Al3BC (No. 194); DFT (r2SCAN); E_form: -0.19 eV per atom
Na4(AsO4)(OH) (Pnma); r2SCAN+rVV10; E_form: -1.79 eV per atom